First-principles data

Compound, Case, Functional, Remark, Result
"H/Si(110) (1 ML, one H on each top Si)", "Cl atom (in ClMoO2; bonded to Mo) of the adsorbed product of the step Si-H* + MoO2Cl2 → Si-MoO2Cl* + HCl, coverage 0.80 per nm²", r²SCAN on r²SCAN+rVV10 geometries, the product may have lower forms, Bader charge of Cl (ground state) -0.51 e
clean (111) surface of iridium, "Cl atom (bonded to 3 Ir of the surface; one of 2 alike) of reacted Cl2 (split into 2 × Cl (on Ir)), coverage 0.98 per nm²", r²SCAN on r²SCAN+rVV10 geometries, other products may be lower, "Bader charge of Cl (ground state) -0.36 e; Bader charge of Cl (with the core hole, counting its charge) 0.01 e; adsorbate's gain of Bader electrons with the core hole (which overstates the charge transfer) 0.65"
"hydroxylated monoclinic HfO2(-111), with 2.3 terminal OH and 2.3 bridging OH per nm²", "Cl atom (in Cl3Ti; bonded to Ti, and to Hf of the surface; one of 2 alike) of the adsorbed product of the step O-H* + TiCl4 → O-TiCl3* + HCl, coverage 0.76 per nm²", r²SCAN on r²SCAN+rVV10 geometries, the product may have lower forms, "Bader charge of Cl (ground state) -0.62 e; Bader charge of Cl (with the core hole, counting its charge) 0.05 e; adsorbate's gain of Bader electrons with the core hole (which overstates the charge transfer) 0.24; range of the initial-state Cl 2p3/2 shifts over the like atoms (highest less lowest) 0.25 eV"